First-principles data

r2SCAN run on Sn2AgCa in Cmcm finished: calculated E_gap = 0.00 eV
r²SCAN+rVV10 run on MgSrSb2 in I4/mmm finished: CIE 1976 lightness = 55, CIELAB a* (+ red, − green) = 3, color parameter b* = -16, metric chroma C*_ab = 16
r2SCAN run on La6Cu2Ag in Immm finished: number of 4d electrons per silver atom in filled states = 9.7, DOS-weighted average of E − E_F over occupied Ag 4d states = -5.06 eV
r²SCAN+U run on Sr2BiCrO6 in C2/m finished: bulk/shear modulus ratio = 2.61, longitudinal speed of sound = 5.79 km/s, transverse sound velocity = 2.92 km/s, v_m = 3.27 km/s, Debye temperature (Θ_D) = 414 K, minimal lattice thermal conductivity (k_min) = 1.2 W/(m·K)
r2SCAN run on Ti6MoAl5 in Cmmm finished: unscreened plasma frequency = 2.04 eV, Fermi-surface rms average of v_F = 1.79 ×10⁵ m/s, λ × ρ_0 = 22.6 ×10⁻¹⁶ Ω m², lowest Drude plasma frequency = 1.75 eV, largest intraband plasma frequency = 2.26 eV, product of bulk resistivity and mean free path (ρ_0λ) along the optimal axis = 18.6 ×10⁻¹⁶ Ω m²
r2SCAN run on PtRuV2 in C2/m finished: V 3d projected DOS at the Fermi level (states/eV per V atom) = 0.53, Ru 4d projected DOS at the Fermi level (states/eV per Ru atom) = 0.16, Pt 5d projected DOS at the Fermi level (states/eV per Pt atom) = 0.11
r2SCAN run on Sr3(BO3)2 in C2/m finished: compression modulus = 89 GPa
r2SCAN run on La2Pd3GaAl4 in P-4m2 finished: modulus of rigidity = 24.7 GPa, modulus of elasticity in tension = 68.4 GPa, Poisson's ratio σ = 0.38, crystal density = 6.46 g/cc, modulus of hydrostatic compression = 98.5 GPa, A^U = 0.77